Simulation summary

Formula	Space group	System	Method	Workfunction [eV]
Ni₄Co(001) slab	I4/m	5.2 Å film	DFT (LDA)	4.96
Al₄NiLa₂Ge₂(100) slab	I4/mmm	6.3 Å film	HISS+SOC	3.66
Ag₃Pd(10-11) slab	P6₃/mmc	10.1 Å film	optB86b-vdW	4.69
Fe₅Mn₂(100) slab	P-1	8.7 Å film	GAM	3.86
α-MoB(100) slab	-	7.8 Å film	DFT-r2SCAN	4.36
In₂CuAsTe₂(100) slab	I-4m2	6.5 Å film	DFT-PBEsol	4.47
CuTiZr₂	-	(110)-oriented film, about 11 Å thick	DFT-HSE06	3.90
Ru₂LaGe₂(100) slab	I4/mmm	8.5 Å film	r2SCAN+SOC	4.13
Mg2Si	P4/nmm	(100) surface, 4.1 Å film	r2SCAN+rVV10	3.12
TiTaMn	-	(110) film, about 11 Å thick, with Hf for the outermost Mn	DFT (LDA)	4.39
Zn₂Rh₃Mo(110) slab	P4/mmm	8.0 Å film	optB88-vdW	4.55
Ag₃Ti₂(100) slab	P4/nmm	6.7 Å film	DFT-HSE06	3.66